* orthorhombic AcCuZr2N4 [Cmcm]: r2SCAN meta-GGA E_hull 2 meV/atom, cohesive energy 6.17 eV atom⁻¹, crystal density 8.22 g/cm³, E_form (SOC) -1.422 eV atom⁻¹
* NpRh2Si2 [I4/mmm]: r2SCAN meta-GGA Np 6d orbital occupancy per atom 2.5, barycentre of the filled part of the Np 6d band referenced to the Fermi energy -3.24 eV, Np 5f orbital occupancy per atom 4.1, barycentre of the filled part of the Np 5f band referenced to the Fermi energy -0.87 eV, Rh 4d orbital occupancy per atom 8.3, barycentre of the filled part of the Rh 4d band referenced to the Fermi energy -3.40 eV
* cubic VNiRuAl [F-43m]: r2SCAN meta-GGA calculated band gap Eg of the nonmetallic spin channel 0.48 eV
* Ba4LaS5 [I4/m]: r2SCAN+rVV10 zz component of the Ba electric-field-gradient tensor in its principal axis system 4.19 ×10²¹ V/m², η of the EFG at Ba 0.08, magnitude of e²qQ/h at the Ba site 23.9 MHz, highest NQR transition frequency for Ba 12.0 MHz, zz component of the La electric-field-gradient tensor in its principal axis system 9.72 ×10²¹ V/m², η of the EFG at La 0.00
* orthorhombic Y2Pt4Ga3 [Cmce]: r2SCAN meta-GGA free-carrier plasma frequency 3.43 eV, root-mean-square Fermi velocity 4.24 ×10⁵ m/s, ρλ 18.8 ×10⁻¹⁶ Ω m², minimum plasma energy ħω_p 3.40 eV, ωp,max 3.45 eV, figure of merit ρλ along the optimal transport axis 18.2 ×10⁻¹⁶ Ω m²
* La3Mg2Al [P4/mmm]: r2SCAN meta-GGA shear elastic modulus 21.5 GPa, E-modulus 54.1 GPa, Poisson's ratio σ 0.26, crystal density 4.50 g/cm³, bulk modulus 37.1 GPa, A^U 2.7
* orthorhombic Hf2Ni3Ga5 [Cmc2_1]: r2SCAN meta-GGA free-carrier plasma frequency 3.39 eV, root-mean-square Fermi velocity 4.31 ×10⁵ m/s, ρλ 19.3 ×10⁻¹⁶ Ω m², minimum plasma energy ħω_p 1.75 eV, ωp,max 5.08 eV, figure of merit ρλ along the optimal transport axis 9.05 ×10⁻¹⁶ Ω m²
* tetragonal Y4ZrIr5 [P4/mmm]: r2SCAN meta-GGA reflection dip wavelength λ_dip 450 nm, R at the reflectance dip 33 %
* orthorhombic Y2Au3Ga5 [Cmc2_1]: r2SCAN meta-GGA mean atomic volume 19.0 Å³/atom
* orthorhombic Sr3Au4Ge4 [Immm]: r2SCAN meta-GGA real part of the dielectric function at 633 nm -8.0, ε″(633 nm) 12
* KNaMnSe3 [P-1]: r2SCAN+rVV10 Mn magnetic moment 3.38 μB
* Yb2Fe3Si5 [P4/mnc]: r2SCAN meta-GGA 5d-projected local density of states at the Fermi level per eV per ytterbium atom 0.29, 4f-projected local density of states at the Fermi level per eV per ytterbium atom 0.92, 3d-projected local density of states at the Fermi level per eV per iron atom 0.78, 3p-projected local density of states at the Fermi level per eV per silicon atom 0.13
* monoclinic RbNaFe2Br8 [C2/m]: r2SCAN+U+rVV10 shifted to the HSE06 gap long-wavelength refractive index 1.82, electronic dielectric constant 3.32, refractive index n (λ = 589 nm) 1.92, long-wavelength refractive-index anisotropy 0.037, birefringence value (Δn) at λ = 589 nm 0.049, Abbe number (νd) 8.6
* hexagonal Mg2RuSn [P6_3/mmc]: r2SCAN meta-GGA hyperbolic bandwidth 0.00 eV, mean ε2 over 800–2500 nm (interband only, no Drude term) 24
* triclinic C10H10N2O3 [P-1]: r2SCAN+rVV10 conduction-band density-of-states effective mass 2.3 m_e, CB effective density of states at room temperature 8.6e+19 cm⁻³, energy difference between the first and second conduction bands 0.44 eV, hole mass 3.8 m_e, DOS effective mass m*_DOS (holes) 5.3 m_e, valence-band effective DOS at room temperature 3.1e+20 cm⁻³
* La2Pd4GaSn3 [P-4m2]: r2SCAN meta-GGA calculated SOC-corrected band gap 0.00 eV